First-principles data

With MACE-MPA-0 (machine-learned potential), we obtain for In3P2As (Pmn21, #31) a Debye temperature ΘD from the average sound velocity of 255.8 K.
Calculations on ZnHgGe2P2As2 (P1, #1) with r2SCAN yield a Debye temperature ΘD from the average sound velocity of 316.2 K.
With r2SCAN, we obtain for NaGaSe2 (I-42d) a Debye temperature ΘD from the average sound velocity of 169.1 K.
With PBEsol, we obtain for Sc2CuGa2 (C2/m, #12) a Debye temperature ΘD from the average sound velocity of 395.2 K.
With MACE-MPA-0 (machine-learned potential), we obtain for ScNiPt4 (Cmmm, #65) a Debye temperature ΘD from the average sound velocity of 258.2 K.
Calculations on Sr3Au4Al2 (C2/m) with PBEsol yield a Debye temperature ΘD from the average sound velocity of 170.6 K.
With r2SCAN, we obtain for CuAgBiO3 (Pc, #7) a Debye temperature ΘD from the average sound velocity of 252.0 K.
Calculations on RuSnSe (P21/c, #14) with PBEsol yield a Debye temperature ΘD from the average sound velocity of 270.1 K.
Calculations on LaPdGaAl2 (Imm2) with PBEsol yield a Debye temperature ΘD from the average sound velocity of 319.7 K.
Calculations on KTlSe3 (Cmc21, #36) with PBEsol yield a Debye temperature ΘD from the average sound velocity of 141.5 K.
Calculations on SrCaAuP (Cm, #8) with r2SCAN yield a Debye temperature ΘD from the average sound velocity of 172.2 K.
Calculations on MgCdHg3O5 (Cm, #8) with MACE-MPA-0 (machine-learned potential) yield a Debye temperature ΘD from the average sound velocity of 217.9 K.
Calculations on CaPdGa2Si (C2) with PBEsol yield a Debye temperature ΘD from the average sound velocity of 322.9 K.
Calculations on Sc2TaB2 (C2/c, #15) with r2SCAN yield a Debye temperature ΘD from the average sound velocity of 404.4 K.
Calculations on CsUHfTe5 (Pmma, #51) with PET-OMat-S (machine-learned potential) yield a Debye temperature ΘD from the average sound velocity of 116.7 K.
Calculations on Hf2RuAu6 (C2/m, #12) with PBEsol yield a Debye temperature ΘD from the average sound velocity of 231.6 K.
With EAM (force field), we obtain for Ti5Cu2Ni (I4/mmm, #139) a Debye temperature ΘD from the average sound velocity of 311.3 K.
With PET-MAD-S 1.6 (machine-learned potential), we obtain for YIn2Sc3Pd6 (Immm, #71) a Debye temperature ΘD from the average sound velocity of 250.7 K.
With MACE-MPA-0 (machine-learned potential), we obtain for CrW5Os2S8 (P1) a Debye temperature ΘD from the average sound velocity of 284.0 K.
Calculations on K2HF (R-3m, #166) with PBEsol yield a Debye temperature ΘD from the average sound velocity of 322.4 K.
Calculations on Sc5Fe (C2/m) with PBEsol yield a Debye temperature ΘD from the average sound velocity of 363.9 K.
Calculations on Ba2SO (P-4m2) with AM05 yield a Debye temperature ΘD from the average sound velocity of 108.1 K.
With PBEsol, we obtain for BaRu2O6 (Pbam, #55) a Debye temperature ΘD from the average sound velocity of 469.1 K.
With r2SCAN, we obtain for HfZr4In (P2/m, #10) a Debye temperature ΘD from the average sound velocity of 263.0 K.
Calculations on Pt2CuGa (I4/mmm, #139) with PBEsol yield a Debye temperature ΘD from the average sound velocity of 295.8 K.
Calculations on CaY3Zr2N6 (C2/m, #12) with PBEsol yield a Debye temperature ΘD from the average sound velocity of 667.2 K.
Calculations on WCrFeAl (F-43m, #216) with PBEsol yield a Debye temperature ΘD from the average sound velocity of 485.6 K.
With HSE06, we obtain for K4Pd2TeSe3 (Cm, #8) a Debye temperature ΘD from the average sound velocity of 170.5 K.
Calculations on Cd4Hg2SeSTe4 (C222, #21) with SG4 yield a Debye temperature ΘD from the average sound velocity of 153.8 K.
Calculations on ZrAg2In (P4mm) with PBEsol yield a Debye temperature ΘD from the average sound velocity of 220.7 K.
Calculations on BaCa3Se4 (P4/mmm, #123) with PBEsol yield a Debye temperature ΘD from the average sound velocity of 285.1 K.
Calculations on BaPtGaPbGe (Aem2, #39) with r2SCAN yield a Debye temperature ΘD from the average sound velocity of 213.7 K.